DFT results

When GaAlPAs in Pmm2 (+1% biaxial strain in the (001) plane) is calculated with PBEsol, the E(ε) − E(0) is 1.563 meV/atom and the average in-plane stress (σ_xx + σ_yy)/2 (tensile > 0) is 1.183 GPa.
When GeSiP₂ in No. 156 (P = 2 GPa) is calculated with LDA, the hole effective mass (harmonic mean over directions) is 0.374 mₑ.
When Li₃BaGaTe₄ in No. 215 is calculated with PBEsol, the bulk modulus B_0 is 31 GPa.
When MoVS₄ in No. 164 is calculated with PBE+D3(BJ), the lattice constant a is 3.147 Å, the lattice constant c is 23.65 Å, the density is 4.507 g/cm^3 and the average nearest-neighbor distance ⟨d_NN⟩ is 2.372 Å.